Calculated properties

At the PET-MAD-S 1.6+D3(BJ) (machine-learned potential) level, ordered In0.5Ga0.5Sb (No. 156) (remark: without LO-TO splitting) shows a highest optical phonon frequency at Γ of 209 cm-1.